Simulation summary

formula & theory & remark & reaction energy E$_{rxn}$, non-interacting separate adsorbates [eV] \\
\hline
reaction Mo(CH2CHCH2)Cp(CO)2* + H* → MoCp(CO)2* + CH3CHCH2* on Mo(111) & optB88-vdW//rev-vdW-DF2 & this method puts whole depositions too far uphill & -1.26 \\